Calculated properties

In2AlGaSe6 (No. 1); r2SCAN; maximum zone-centre phonon frequency ω_max of the modelled cell 402.4 cm-1; ΔE_mix vs. Cc InAlSe3 and Cc InGaSe3 0.455 meV per atom
SbAlO3 (No. 160); PBEsol; maximum zone-centre phonon frequency ω_max of the modelled cell 753.2 cm-1
NaAlS2 (No. 15); HSE06; maximum zone-centre phonon frequency ω_max of the modelled cell 516.8 cm-1
As2SSe2 (No. 12); r2SCAN+D3(BJ); maximum zone-centre phonon frequency ω_max of the modelled cell 269.5 cm-1
NbIr2 (No. 141); PET-OMat-S (machine-learned potential); maximum zone-centre phonon frequency ω_max of the modelled cell 272.7 cm-1
PbCdSn2Te3Se (No. 47); LDA; maximum zone-centre phonon frequency ω_max of the modelled cell 121.4 cm-1
Fr2Au2SeS (No. 38); PBEsol; maximum zone-centre phonon frequency ω_max of the modelled cell 332.2 cm-1; ΔE_mix vs. Cmcm FrAuSe and Cmcm FrAuS 1.472 meV per atom
BaSr2SiO5 (Fmmm); r2SCAN+D3(BJ); maximum zone-centre phonon frequency ω_max of the modelled cell 930.8 cm-1
rhombohedral NiF3 (No. 167); r2SCAN (remark: doubtful: the cell's symmetry or starting geometry may have kept it from a lower structure); maximum zone-centre phonon frequency ω_max of the modelled cell 573.8 cm-1
Ba2OsO6 (No. 164); r2SCAN; maximum zone-centre phonon frequency ω_max of the modelled cell 807.6 cm-1
TiMo2 (No. 227); PBEsol; maximum zone-centre phonon frequency ω_max of the modelled cell 370.4 cm-1; Hill-averaged Poisson ratio 0.354; longitudinal wave velocity of the polycrystalline aggregate 6.075 km/s; S-wave velocity of the polycrystalline material 2.884 km/s; Debye temperature from elastic constants 379.9 K
CuTaO3 (No. 12); r2SCAN; maximum zone-centre phonon frequency ω_max of the modelled cell 923.8 cm-1